With r2SCAN+rVV10, we obtain for Sn4Zn4Te3Se5 (Cm, #8) (remark: doubtful: a label or description may not fit the structure that was computed) a configurational energy relative to the ordered Cmm2 structure containing 58% unlike pairs of -0.712 meV atom⁻¹.